Computed values

formula  symmetry  system  method  result
LiTl2FeF6  Fm-3m  -  PBEsol+DMFT  largest screened d-shell local moment in the paramagnetic phase 4.823 μ_B; largest instantaneous d-shell moment m_inst 4.839 μ_B
Ba2CuO3  Immm  (100) surface, thickness t = 5.6 Å  PBEsol+DMFT  largest screened d-shell local moment in the paramagnetic phase 0.256 μ_B; largest instantaneous d-shell moment m_inst 0.878 μ_B; ratio of the quasiparticle effective mass to the band mass 2.057
CrRh3  Pm-3m  Cd_Cr, 1 of 8 replaced  PBEsol+DMFT  largest screened d-shell local moment in the paramagnetic phase 1.843 μ_B; largest instantaneous d-shell moment m_inst 2.706 μ_B
MgLa2Co2  P4/mbm  Al substituting for Co, 1 in 12  PBEsol+DMFT  largest screened d-shell local moment in the paramagnetic phase 0.808 μ_B; largest instantaneous d-shell moment m_inst 1.579 μ_B